Calculated properties

According to hybrid DFT (HSE06), oxygen vacancy near the a-Al2O3/a-InGaZnO4 interface (distance to interface 2 = 1.4 Å, in a-Al2O3, Al coordination number 3, EF − E_VBM(a-InGaZnO4) = 0, μ from the O2 molecule) (remark: one site in one model; not checked against measurements) has a formation energy (charge +1) of 3.98 eV and a formation energy (charge 0) of 6.59 eV.
According to DFT (r2SCAN), the hcp Ru(0001) / 14.7 O atoms per nm² / CsCl-type NiAl(110) junction (ordered bottom → top, 13:7 lateral supercell, strained ≤1.1%, close-packed directions in parallel) (remark: an idealized interface; a lower structure may exist) has a net Bader charge per area of the O of -24.2 e/nm².
At the DFT (r2SCAN) level, an O atom (bonded to 1 In and 3 Zn; 2.70 Å from the defect) at an O vacancy holding one H (charge -1; as H on metal; the missing O was bonded to 1 In and 3 Zn; nearest metals Zn at 1.5 Å, Zn at 1.8 Å, In at 2.0 Å, Zn at 2.5 Å and Zn at 3.1 Å) in amorphous indium-zinc oxide (1:3 In:Zn) (remark: not checked against measurements; a learned potential made the glass; it may ionize in a larger cell; metals trap two of the electrons, and in HSE06 such forms are almost never as stable as charge +1; without the cell's charged background, about 0.2 eV higher per unit of positive charge; with the core hole its sign may differ) shows an initial-state O 1s binding-energy shift (relative to its element's mean in the defect-free film) of 0.20 eV and an initial-state O 1s binding-energy shift (relative to the same atom without the defect) of 0.01 eV.
According to PBE0-D3(BJ)/SMD//B3LYP-D4, hydrolysis of the Ge–O bond in the GeO2 cluster model Ge(OH)3-OGeH3 by H2O in aqueous solution (pure water, 3 explicit water molecules added, associative alternative to the lowest pathway identified) (remark: this method missed its lab check) has a Gibbs energy barrier at 25 °C (largest rise from the reactants or any minimum reached first) of 61.9 kJ/mol.
At the rev-vdW-DF2 level, dissociation of adsorbed O2 into 2 O adatoms on the Al-terminated RuAl(100) surface (remark: not checked against measurements) shows a reaction energy (each species adsorbed separately) of -3.64 eV.
According to transition-state theory on HSE06-D3(BJ)//r²SCAN+rVV10, the reaction AsH3 → AsH2* + H* (opening one of the surface's Si-Si bonds) on Si(100)-(2×1), with one H on each dimer atom (1.18 nm² cell, gas at 10 Pa) (remark: r2SCAN+rVV10 missed its lab check on sticking probabilities) has a Arrhenius activation energy of the reaction from the adsorbed state (250 °C) of 1.68 eV, a log10 of the rate constant of the reaction from the adsorbed state in s⁻¹ (250 °C) of -4.4, a log10 of the reverse rate constant in s⁻¹ (250 °C) of -6.0 and a log10 of the reaction probability per collision (250 °C) of -16.8.
According to HSE06 on r²SCAN geometries, cleavage fracture on (100) planes in Ga2O3 (space group C2/m) (beta gallium oxide type, a longest, b shortest, beta = 104 deg, two oxygen-terminated faces formed by separating atomic layers originally 1.83 Å apart) (remark: not checked against measurements) has a relaxed work of separation (both faces together, in the 1×1 cell) of 1.077 J/m².
According to DFT (r2SCAN), near-interface oxygen vacancy in a-SiO2/a-InGaZnO4, structural model 2 (1.8 Å into the amorphous SiO2 from interface 1, total charge 0, reaction: Si-Si + H2 → Si-H + H-Si) (remark: one path at one site in one model; not checked against measurements) has a forward barrier of 1.56 eV, a reverse barrier of 3.38 eV and a reaction energy (final less initial state) of -1.82 eV.
At the transition-state theory on optB88-vdW//r²SCAN+rVV10 (no better than guessing on published processes) level, the initial uptake of HfCl4 with no inhibitor on bare Cu(111) versus α-cristobalite SiO2(101) with 4.9 Cl per nm² (precursor at 10 Pa) (remark: r2SCAN+rVV10 missed its lab check on sticking probabilities; first steps on ideal surfaces, not a film's selectivity; the limits are for a further step that takes 1 s or no time; this approach missed its lab check on selectivity) shows a lower limit of log10 of the uptake rate on Cu(111) over that on chlorinated cristobalite (150 °C) of 21.3, a lower limit of log10 of the uptake rate on Cu(111) over that on chlorinated cristobalite (250 °C) of 15.1, a lower limit of log10 of the uptake rate on Cu(111) over that on chlorinated cristobalite (350 °C) of 10.9, a upper limit of log10 of the uptake rate on Cu(111) over that on chlorinated cristobalite (150 °C) of 35.3, a upper limit of log10 of the uptake rate on Cu(111) over that on chlorinated cristobalite (250 °C) of 31.8 and a upper limit of log10 of the uptake rate on Cu(111) over that on chlorinated cristobalite (350 °C) of 29.4.
At the B2GP-PLYP-D3(BJ)//ωB97X-D3(BJ) level, the gas-phase dissociation MoCp2(OMe)2 → MoCp(OMe)2 + Cp (remark: not checked against measurements) shows a bond dissociation energy at 0 K of 2.70 eV.
At the B2GP-PLYP-D3(BJ)//ωB97X-D3(BJ) level, the gas-phase dissociative ionization e⁻ + CH2NHMe → NHMe + CH2⁺ + 2 e⁻ (parent molecule: methylaminomethyl radical) (remark: not checked against measurements) shows a thermochemical threshold energy at 0 K of 14.45 eV.
At the ωB97M-V//ωB97X-D3(BJ) level, the gas-phase dissociative ionization e⁻ + HfCp2(OH) → HfCp(OH) + Cp⁺ + 2 e⁻ (remark: not checked against measurements; spin-contaminated) shows a thermochemical threshold energy at 0 K of 12.64 eV.